Computed values

At the r²SCAN level, neutral copper in an interstitial position in Rb₂NaRuF₆ (Fm-3m, no. 225) (30 atoms per supercell, pure elements as reference) (remark: doubtful: the cell isn't fully relaxed) shows an E_f of 3.42 eV.
At the HSE06 level, Ca₃Mg₇Zn₂ (R-3m, no. 166) shows a DOS within ~0.4 eV of E_F of 0.490 states/eV per atom.
At the BEEF-vdW level, a two-dimensional (2D) nanosheet of H₄NI (P4/nmm, no. 129) (number of layers: 1) shows an energy of cleavage of 0.22 J/m^2.
According to PBEsol, the (10-10) face of IrCo₅ (P-62m, no. 189) (film thickness 7.5 Å) has a mean NN distance of 2.399 Å, a geometric slab thickness excluding atomic radii of 6.100 Å and a minimum interatomic distance of 2.337 Å.